1. P solute at the Rh(111)∥BLG coincidence-lattice interface, 0.81 nm² per solute atom, 13:16 coincidence of surface unit cells, 13.9° in-plane rotation, strain in graphene of -1.6% and -1.6%: RPBE+D4 (remark: the same calculation in r2SCAN missed its lab check; an idealized interface, with no sites tried inside the graphene; its dispersion energy is unsure; its electronic state is unsure) change in Griffith work of interfacial separation per solute atom (Rice-Wang, negative if embrittling), solute on the rhodium fracture surface -0.14 eV
2. amorphous InGaZnO_x (In/Ga/Zn molar ratio 3/2/1), O atom (bonded to 1 In and 2 Ga; 2.96 Å from the defect) at interstitial H (charge -1; as a hydroxyl; nearest metals Ga at 2.6 Å, Ga at 2.6 Å, In at 2.6 Å, Ga at 2.6 Å and In at 2.7 Å): r2SCAN meta-GGA (remark: not checked against measurements; a learned potential made the glass; it may ionize in a larger cell; metals trap two of the electrons, and in HSE06 such forms are almost never as stable as charge +1; without the cell's charged background, about 0.2 eV higher per unit of positive charge; with the core hole its sign may differ) O 1s binding energy shift without final-state effects, relative to the O average in the defect-free film -0.03 eV, initial-state ΔBE(O 1s) vs. the same atom without the defect -0.12 eV
3. AlMo3 in Pm-3n, cubic, Mo vacancy migration, self-diffusion: r2SCAN meta-GGA defect-induced volume change upon relaxation, lowest-energy state -4.1 Å³, relaxation volume ΔV_rel at the transition state -0.1 Å³
4. F-terminated Si(100)-(2×1) (one F per dimer atom), one impact of a neutral 25 eV Cl atom, normal incidence, aimed 0.1 Å from the highest Si atom, on a line passing 0.59 Å from an F 1.5 Å above the top and 0.10 Å from an Si at the top, slab at 0 K, depths below the host's highest atom, negative above it: r²SCAN molecular dynamics (remark: one trajectory, not a mean) depth coordinate of the projectile at time 34.1 fs -1.63 Å, depth coordinate of the projectile at time 44.4 fs -1.12 Å, depth coordinate of the projectile at time 140.9 fs 0.35 Å, depth coordinate of the projectile at time 251.8 fs -0.74 Å, depth coordinate of the projectile at time 338 fs -2.22 Å, depth coordinate of the projectile at time 456.8 fs -1.66 Å
5. wurtzite ZnO with Na on 8.33% of the cation sites and Sc on 8.33% of the cation sites, stress-free, one quasi-random Zn40Na4Sc4O48 cell, uniform polarization reversal through the layered hexagonal structure: HSE06 on r²SCAN+rVV10 geometries (remark: not checked against measurements) switching barrier Eb 71.0 meV per formula unit
6. gallium nitride, Be dopant on a Ga site (Be_Ga), charge 0, spin 1/2, about C3v symmetry, nucleus: Be with 3 N at 1.71 Å, part of the defect, 2.65 Å from the atom with the most spin: PBEsol on HSE06 geometries isotropic hyperfine coupling constant for ⁹Be -0.16 MHz, axial component b of the beryllium-9 hyperfine tensor (A∥ = A_iso + 2b) -0.33 MHz, e²qQ/h (⁹Be) 1.94 MHz, atomic spin population (Voronoi partitioning) 0.004 electrons
7. amorphous InGaZnO_x (In/Ga/Zn molar ratio 1/1/4), H atom (of a hydroxyl; nearest O at 0.988 and 1.70 Å; its O has Zn at 2.04 Å (which has 4 O), Ga at 2.07 Å (5 O), Zn at 2.31 Å (4 O)) at interstitial H (charge -1; as a hydroxyl; nearest metals Zn at 2.4 Å, Ga at 2.6 Å, Zn at 2.6 Å, Ga at 2.7 Å and Zn at 2.8 Å): LAK on r²SCAN geometries (remark: such values missed their lab check, which had only other elements; a learned potential made the glass; the structure isn't a minimum in HSE06; it may ionize in a larger cell; metals trap two of the electrons, and in HSE06 such forms are almost never as stable as charge +1; includes a lasting rearrangement of the glass) C_Q(²H) 0.218 MHz, asymmetry ηQ of the quadrupole coupling tensor 0.06
8. SiH4(ads) → SiH3(ads) + H(ads) on Si-terminated PtSi(011), axes b < a < c, at an Pt precoverage of 17.7 nm⁻², in-plane cell area 1.58 nm²: harmonic transition-state theory on rev-vdW-DF2 (remark: this method missed its lab check on clean surfaces' barriers; the saddle has no imaginary mode on a rigid slab) log10 of the reactive sticking coefficient at 300 °C -0.7
9. Cl on O's site in amorphous In-Zn oxide (In:Zn = 5:1), at an O site originally bonded to In at 2.04 Å, In at 2.07 Å, In at 2.11 Å, Fermi level at the conduction band minimum, against ½Cl2 and ½O2: r2SCAN meta-GGA (remark: a learned potential made the glass; not checked against measurements; one site in one model; it settled at another place or with other bonds) ΔEf (charge +1) 0.00 eV
10. CH2CNHCH(a) → CH2CNHC(a) + H(a) on the Ni(111) facet: rev-vdW-DF2 (remark: not checked against measurements) ΔE_rxn (species adsorbed separately) 0.08 eV
11. complex of added fluorine and a trivalent carbon center (back-bonded to three Si) near the interface in structural model 2 of SiO2-covered polar-face 4H-SiC, d = 1.0 Å into 4H-SiC, interface 2: SiO2/C-face 4H-SiC(000-1): HSE06 hybrid DFT (remark: one site in one model; the site was built around H, so may be tight; a lower structure may be missing; not checked against measurements) ΔE_pass (molecular F2 reference, EF at 4H-SiC midgap, negative if exothermic) -2.69 eV, reaction energy for defect + HF → passivated defect + 1/2 H2 (negative if exothermic), Fermi level at midgap of 4H-SiC 0.21 eV
12. 4H-silicon carbide in P63mc, hexagonal, pair made of a P dopant on a C site and a Cl dopant on a C site (P_C–Cl_C), 4H polytype, charge 0, on the C site with 4 Si at 1.88 to 1.90 Å and the C site with 4 Si at 1.89 Å, atom: Cl with 4 Si at 2.18 to 2.70 Å, part of the defect: r²SCAN ΔSCF (remark: such values missed their lab check, which had only other elements) Cl 2p core-level binding energy shift relative to substitutional Cl on the C site in charge state +3 -2.15 eV, initial-state component of the Cl 2p XPS chemical shift, referenced to chlorine substituting for carbon in the +3 charge state -2.26 eV, final-state component of the Cl 2p CLS (vs. Cl_C with q = +3) 0.11 eV